Simulation summary

| Crystal | Theory | ΔE_f [eV per atom] |
|---|---|---|
| 2H delafossite silver aluminum oxide | LAK | -2.24 |